Compound & Case & Method & Nb-C bond length (bond that breaks during the reaction) [Å] & Mayer bond order of the Nb–C bond broken in the reaction & Al-Cl bond length (bond that breaks during the reaction) [Å] & Mayer bond order of the Al–Cl bond broken in the reaction & d(Nb–Cl) for the bond formed by the reaction [Å] & Mayer bond order (MBO) of the Nb–Cl bond created during the reaction \\
\hline
reactant complex of the gas-phase ligand exchange NbH3Cp2 + AlCl3 → NbH3CpCl + AlCpCl2 & singlet spin state & ωB97X-D3(BJ) & 2.36 & 2.26 & 2.13 & 1.06 & 3.87 & 0.03 \\